Simulation summary

When Ba5CaSi2O2 [Imm2] is calculated with GGA-PBEsol (remark: doubtful: the cell and its end members may not have kept one structure), the alloy formation enthalpy from the Imma parent compounds Ca3SiO and Ba3SiO is 31.30 meV atom⁻¹.